Calculated properties

Crystal  Space group  Theory  Bulk modulus [GPa]  expt.
Cs2GeTe4Zn  C2/c  r2SCAN+rVV10  20  -
Na2PbNiO4  C2/c  r2SCAN+U  98  -
K2Sn2O3  C2/m  r2SCAN+rVV10  31  -
AuInSn2Te8Zn2  C2/m  r2SCAN+rVV10  47  -
BiTe4TiY4  I4/m  r²SCAN  59  -
Ga2O6RhSc  R-3m  r²SCAN  215  -
pyrochlore Cd2O7Re2  -  r²SCAN  178  -
MgZn3O4  P3m1  r²SCAN  143  -
AlB6Mg2  P6/mmm  r²SCAN  169  -
MgNiO9P2Ti  Pnma  r2SCAN+U  53  -
CdO5Ti2  Cmcm  r²SCAN  177  -
ScCm7Mo6O30  R-3  r2SCAN+U  99  -
RuSb4  P21/c  r2SCAN+rVV10  86  -
B4CHf2Zr  R-3m  r²SCAN  245  -
BaCoN  Pnma  r²SCAN  54  -
MgSc3CrZr3N8  R-3m  r²SCAN  229  -
ordered Ta0.5Nb0.5Co3  Fm-3m  r²SCAN  243  -
C2F6  R-3  r2SCAN+rVV10  12  -
Ga2Ir2Si  P-3m1  PBEsol  199  -
C8H8BNF2  P21  r2SCAN+D4  11  -
InSc7Se16Sn4  R3m  r2SCAN+rVV10  39  -
spinel Ga2O4Zn  Fd-3m  r²SCAN  197  bulk modulus 233 GPa (spinel)
Nb2Se  P4/nmm  r²SCAN  64  -
O13Si2W3  P-1  r2SCAN+U  44  -